DFT (r2SCAN) predicts that PdNi$_{2}$AgSn$_{2}$ (space group Cmmm, orthorhombic) (+2.4% biaxial strain in the (100) plane) has a longest distance from Pd to its first shell of neighbours of 2.728 Å and a strain normal to the (100) plane of -2.471 %.
rVV10 gives PdSe2 (space group P21/c) (+2% biaxial strain in the (001) plane) a longest distance from Pd to its first shell of neighbours of 2.541 Å and a strain normal to the (001) plane of -2.042 %.
r2SCAN+rVV10 gives PdSeO$_{3}$ (space group P2$_{1}$/m, monoclinic) (-2.4% biaxial strain in the (001) plane) a longest distance from Pd to its first shell of neighbours of 2.023 Å.